Compound, Space group, System, Theory, Remark, Result
bismuth scandium selenide BiScSe3, "P21/m, no. 11", (10-1) facet, r²SCAN+rVV10, -, E_surf 0.4 J/m2
intermetallic Fe5GaAl4, "P4/mmm, no. 123", -, DFT-r2SCAN, -, bulk modulus K 141 GPa
lithium bismuth telluride Li8Bi2Te, "Immm, no. 71", -, DFT-r2SCAN, -, bulk modulus K 27 GPa
barium silver sulfide BaAg2S2, "P-3m1, no. 164", -, r²SCAN+rVV10, -, E_form -1.1 eV per atom
LiCaSb, Pnma, -, diffusion Monte Carlo on cohesion (with LDA's fixed nodes), -, E_coh (DMC) 3.09 eV per atom
CoNiGa2, P4/mmm, -, DFT-r2SCAN, -, mass per unit volume 9.02 g/cm³; energy relative to the most stable decomposition products 35 meV/atom; atomisation energy per atom 4.04 eV per atom; density of states at the Fermi energy 0.35 per eV per atom
vanadium ruthenium boride V2RuB2, "Cmmm, no. 65", -, DFT-r2SCAN, -, mass per unit volume 7.52 g/cm³; energy relative to the most stable decomposition products 12 meV/atom; atomisation energy per atom 6.33 eV per atom; density of states at the Fermi energy 0.61 per eV per atom
Cs2AgF6, I4/mmm, -, DFT-r2SCAN, -, average volume per atom 21 A^3/atom
intermetallic FeCo4, "I4/m, no. 87", -, the RPA on formation and cohesion (on r²SCAN's orbitals), from ferromagnetic hcp Co, random-phase-approximation (RPA) formation energy 0.01 eV per atom
niobium vanadium silicide Nb4V2Si5, "Ibam, no. 72", (010) facet, DFT-r2SCAN, -, electron work function 4.3 eV
Ag3AsSe4, Pmn21, -, r²SCAN+rVV10, -, net spin moment 0.0 μB/atom
Sr3B2S6, "C2/c, no. 15", -, r²SCAN+rVV10, -, bulk modulus K 42 GPa